Si$_{2}$IBr [#156] / HSE06 hybrid DFT / calculated direct band gap: 1.49 eV
Ta2O3F4 [P4/m] / HSE06 hybrid DFT / calculated direct band gap: 5.41 eV / calculated band gap with SOC: 5.33 eV / density ρ: 5.35 g/cm³